{"formula": "tetragonal Hf-Ti-Nb-Cu compound HfTiNbCu", "sg": "P4mm, no. 99", "xc": "HSE06 hybrid DFT", "average volume per atom [Å^3/atom]": 17}
{"formula": "orthorhombic ordered BeSe₀.₇₅S₀.₂₅", "sg": "Amm2, no. 38", "xc": "TM", "average volume per atom [Å^3/atom]": 17}